First-principles data

zinc blende SnGe by DFT (r2SCAN) (remark: doubtful: it includes the strain energy of another functional's geometry) => total-energy difference E − E_I$\bar{4}$m2 -239.7 meV atom⁻¹